Simulation summary

Task: estimate the transition-state theory on optB88-vdW//r²SCAN+rVV10 result for the reaction RuO4 → RuO3* + O* at a full inhibitor layer of butylamine (bound by BuNH2 → C4H10N* + ½ H2; 6.1 per nm²), less one molecule per cell, on bare Cu(111) surface (cell footprint 1.48 nm², gas pressure set to 10 Pa) (remark: not checked against measurements; from a constrained structure, not a true saddle; with estimated vibrations).
Answer: Arrhenius E_a of the reaction from the adsorbed state at 250 °C 0.80 eV, base-10 logarithm of the unimolecular rate constant from the adsorbed state in s⁻¹ at 250 °C 5.5, log k_b (base 10, backward reaction, s⁻¹) at 250 °C 12.5 and log10 of the forward rate per site in s⁻¹ at 250 °C, ignoring the reverse reaction 4.2

Task: estimate the harmonic transition-state theory on rev-vdW-DF2 result for the reaction HCOOH* → HCO* + OH* on Ru(0001) precovered with 1.9 (EtCp) per nm² (slab cell with a surface area of 1.59 nm²) (remark: this method missed its lab check on clean surfaces' barriers; any barrier to entering the layer is left out).
Answer: log₁₀ of the reaction probability per gas-surface collision at 300 °C, without blocking by the layer -0.3

Q: What does r²SCAN give for a tin-on-zirconium substitution (Sn_Zr) in ferroelectric orthorhombic zirconium dioxide (remark: this charge state isn't settled)?
A: The nearest-neighbor Sn-O distance (charge state +2) is 1.98 Å, the Δr(Sn) from the lattice site, q = +2 is 0.32 Å, the nearest-neighbor Sn-O distance (charge state +1) is 2.06 Å and the Δr(Sn) from the lattice site, q = +1 is 0.14 Å.

Task: estimate the r²SCAN+rVV10 result for a Hf atom (in C6H19HfN4; bonded to 3 N, and to 2 O of the surface) of the adsorbed product of the step O-Hf(NEtMe)3* + N2H4 → O-Hf(NEtMe)2(NHNH2)* + HNEtMe (earlier: Hf(NEtMe)4 binds at O-H and loses NEtMe as HNEtMe) on α-cristobalite SiO2(101) surface with 4.9 single silanol groups per nm² (surface concentration Γ = 0.61 nm⁻²) (remark: the product may have lower forms).
Answer: min. Hf-N bond distance 2.03 Å, largest bonded Hf–N distance 2.13 Å, shortest Hf–O_surf bond distance 1.97 Å, Hf-O bond length to surface (max) 2.38 Å and height relative to the topmost heavy atom of the surface before adsorption 1.3 Å

Task: estimate the rev-vdW-DF2 result for the reaction Rh(EtCp)(chd)* + O* → Rh(EtCp)* + cyclo[CH(O)CH2CH2CHCHCH]* on Rh(111) (chd: 1,3-cyclohexadiene) (remark: this method missed its lab check; the path may rise further; only an estimate, as no saddle converged).
Answer: activation energy relative to the separately adsorbed reactants 0.79 eV

Task: estimate the HSE06-D3(BJ)//r²SCAN+rVV10 result for the etch step (*Si)GeH2Cl → *SiH + GeHCl(g) (GeHCl leaving) on hydrogen-terminated silicon (111) with one Si-H bond per top-layer atom (A_cell = 1.15 nm²) (remark: its k-points omit Γ, so the gap may be too wide).
Answer: theoretical band gap of the thin slab before the reaction step, including surface states 1.85 eV, vacuum-aligned HOMO level of the starting slab -5.58 eV, lowest unoccupied level of the slab relative to the vacuum level before reaction -3.73 eV, theoretical electronic band gap of the thin slab model at the end of the step, including surface states, with any evolved gas removed 1.85 eV, slab HOMO energy vs. vacuum after reaction, with any gas-phase product removed -5.27 eV and lowest unoccupied eigenvalue of the reacted slab, referenced to the vacuum level, with no gas-phase products present -3.42 eV

Q: What does r²SCAN+rVV10 give for the ligand transfer O* + SF4 → O-SF3* + F*, which hands F to a top Hf atom (originally bonded to 6 O) on bare m-HfO2(-111) surface (1.31 nm² slab cell) (remark: not checked against measurements)?
A: The energy of reaction, separated reactants to product is -1.92 eV and the reaction energy ΔE = E(product) − E(separated reactants), most favorable site found is -2.00 eV.

Task: estimate the ωB97X-D3(BJ) result for gaseous ScCl2(OiPr) (name: dichloro(isopropoxo)scandium).
Answer: Hirshfeld atomic charge of Sc 0.72 e, Hirshfeld atomic charge of each Cl -0.28 e and Hirshfeld charge of the isopropoxy group -0.16 e

Q: What does transition-state theory on r²SCAN+rVV10 give for the reaction CH3* + H* → CH4(g) (recombinative desorption) at two neighbouring top atoms (Ga-CH3 and Ga-H) on otherwise H-passivated GaN(0001) slab in which one Si replaces the nearest like top-layer atom not bonded to the reactive site (three out of four top-layer atoms carry H, 1.05 nm² simulation cell) (remark: this method missed its lab check on barriers)?
A: The common logarithm of the reaction rate constant over the barrier (s⁻¹) at T = 700 °C is -0.5, the common logarithm of the reaction rate constant over the barrier (s⁻¹) at T = 900 °C is 1.9 and the common logarithm of the reaction rate constant over the barrier (s⁻¹) at T = 1100 °C is 3.6.

Task: estimate the scalar-relativistic Hartree-Fock result for a free pair of neutral zinc and krypton atoms (lowest electronic state found, relative to the separated-atom limit) (remark: not checked against measurements).
Answer: interatomic potential energy U(r) at r = 3.25 Å 0.232 eV and interatomic potential energy U(r) at r = 3.5 Å 0.130 eV

Q: What does optB88-vdW//rev-vdW-DF2 give for the dissociation of Al(N(CH3)2)3F* into Al(N(CH3)2)3* and F* on Al-terminated γ-TiAl(110) (remark: this method puts whole depositions too far uphill)?
A: The reaction energy relative to isolated adsorbed species, without coadsorbate interactions is 0.30 eV.

Q: What does PBEsol give for Ti at the Σ13 (510)[001] symmetric tilt grain boundary in bcc Mo (solute coverage of one atom per 0.76 nm²) (remark: the same calculation in r2SCAN missed its lab check)?
A: The lowest segregation energy, referenced to a substitutional site in bulk Mo (negative values favour segregation) is -0.06 eV.

Task: estimate the r²SCAN result for an O atom (bonded to 1 In and 3 Zn; to 2 In and 1 Zn without the defect; 2.15 Å from the defect) at an O vacancy holding one H (charge -1; as H on metal; the missing O was bonded to 2 In and 1 Zn; nearest metals Zn at 1.4 Å, Ga at 1.5 Å, In at 2.4 Å, Zn at 2.9 Å and Zn at 3.5 Å) in amorphous InGaZnO4 (cooled at 3 K/ps) (remark: not checked against measurements; a learned potential made the glass; metals trap two of the electrons, and in HSE06 such forms are almost never as stable as charge +1; without the cell's charged background, about 0.2 eV higher per unit of positive charge; with the core hole its sign may differ).
Answer: ΔE_B(O 1s, initial state) with respect to the pristine-film O average -0.33 eV and initial-state ΔBE(O 1s) vs. the same atom without the defect 0.15 eV

Q: What does ωB97X-D3(BJ) give for gaseous Mo(C6H6)(CO)⁺ (doublet, cation of: (benzene)(carbonyl)molybdenum)?
A: The vibrational zero-point energy is 3.026 eV.

Q: What does HSE06 (partly with r²SCAN force constants) + T-matrix and Boltzmann transport give for a beryllium-on-gallium substitution (Be_Ga) in beta-gallium(III) oxide (tetrahedrally coordinated Ga site, charge state -1, free-carrier scattering neglected, defect concentration 1 × 10²⁰ cm⁻³) (remark: the same calculation in r2SCAN missed its lab check on dopants that give free carriers; the defect's scattering is probably a little low; the change in the bonds probably reaches beyond the atoms calculated)?
A: The mode-averaged phonon-defect scattering rate at 1.5 THz with only the interatomic force constants (IFCs) perturbed is 0.56 ns⁻¹, the mode-averaged phonon-defect scattering rate at 2 THz with only the interatomic force constants (IFCs) perturbed is 2.9 ns⁻¹, the mode-averaged phonon-defect scattering rate at 3 THz with only the interatomic force constants (IFCs) perturbed is 29 ns⁻¹, the mode-averaged phonon-defect scattering rate at 4 THz with only the interatomic force constants (IFCs) perturbed is 55 ns⁻¹ and the mode-averaged phonon-defect scattering rate at 6 THz with only the interatomic force constants (IFCs) perturbed is 41 ns⁻¹.

Q: What does ωB97M-V without VV10//ωB97X-D3(BJ) give for gaseous Ge(allyl)2 (name: bis(allyl)germanium)?
A: The net dipole moment is 0.70 D.